compound & symmetry & case & theory & remark & result \\
\hline
BaAl2Se4 & I422 & - & r2SCAN & - & calculated bandgap 3.67 eV \\
ordered In$_{0.5}$Al$_{0.5}$N & R3m & -1.6% biaxial strain in the (10-10) plane & PBEsol+D3 & - & atomic volume 12.6 Å3/atom \\
La$_{2}$NiInC & P4/mmm & - & LDA & - & density of states within about 0.2 eV of the Fermi energy 0.957 states/eV per atom \\
MnFe$_{2}$Pd$_{3}$ & P4/mmm & - & HSE06 & not the ground state; doubtful: it relaxed to a cell whose proportions differ from the given one's by over 8% & magnetization M 1.99 μB/atom \\
Ba2Cu2CoO2S2 & I4/mmm & at 3 GPa & PBEsol & - & magnetization M 0.23 μB/atom \\
Mg$_{3}$AgZn$_{2}$ & P4/mmm & - & r²SCAN+D3(BJ)+SOC & - & calculated bandgap 0.00 eV \\
La$_{2}$Y$_{2}$O$_{4}$TeSe & Amm2 & - & MACE-MPA-0+D3(BJ) (machine-learned potential) & - & atomic volume 19.4 Å3/atom \\
CuCrO$_{2}$ & Cmcm & at 3 GPa & PBEsol & - & magnetization M 0.00 μB/atom \\
CsBrCl$_{2}$ & R$\bar{3}$m & - & r2SCAN & - & Debye temperature (elastic) 142.0 K \\
K$_{5}$H$_{4}$I & Immm & - & PET-MAD-S 1.6+D3(BJ) (machine-learned potential) & - & atomic volume 27.7 Å3/atom \\
Hf$_{2}$NbC$_{2}$ & R$\bar{3}$m & - & HSE06 & - & enthalpy of formation -0.80 eV per atom \\
CsRb$_{3}$Sr$_{2}$Ca$_{2}$As$_{4}$ & Fmm2 & at 0.5 GPa & PBEsol & - & atomic volume 35.8 Å3/atom \\
Zr$_{2}$PS$_{2}$ & C2/m & - & r2SCAN & - & density of states within about 0.4 eV of the Fermi energy 0.323 states/eV per atom \\
FeWB$_{4}$ & Immm & - & PBEsol & - & atomic volume 8.2 Å3/atom \\
CsLiTeO4 & F-43m & - & HSE06 & - & calculated bandgap 4.85 eV \\
double perovskite Sr2AlTaO6 & Fm-3m & - & G0W0+BSE & - & lowest direct exciton binding energy 0.734 eV; real part of the complex refractive index at 589 nm with excitonic effects 2.076 \\
Ge$_{5}$S$_{2}$SeTe$_{2}$ & C2/m & - & MACE-MPA-0 (machine-learned potential) & - & min. optical phonon freq. at Γ (imag. as negative) -86.63 cm⁻¹ \\
ordered Hf$_{1.5}$Ti$_{0.5}$Pd & P4mm & - & mBEEF & - & enthalpy of formation -0.56 eV per atom \\
MoPt$_{3}$ & Pmmn & - & HSE06 & - & min. optical phonon freq. at Γ (imag. as negative) 85.89 cm⁻¹ \\
BaY$_{2}$S$_{3}$ & P$\bar{3}$m1 & - & PBEsol & - & ρλ perpendicular to the c-axis 15.63 10⁻¹⁶ Ω m²; Poisson's ratio (Voigt–Reuss–Hill average) 0.259; polycrystalline P-wave velocity 5.361 km/s; isotropic aggregate V$_{S}$ 3.057 km/s; Debye temperature (elastic) 354.5 K \\
RhCuTe$_{4}$ & P2/m & -0.8% uniaxial strain along [100] & HSEsol & - & calculated bandgap 0.00 eV \\
CaPbTe$_{2}$ & P4/mmm & - & PBEsol & - & conduction-band effective mass 0.13 m0 \\
Au8Mn3Cu & C2/m & - & HSE06 & - & density of states within about 0.4 eV of the Fermi energy 0.299 states/eV per atom; spin polarization P close to the Fermi level -16.03 %; maximum local spin moment 4.493 μ_B \\
TlAuI$_{2}$ & C2/m & - & AM05 & doubtful: it relaxed to a cell whose proportions differ from the given one's by over 8% & enthalpy of formation -0.36 eV per atom \\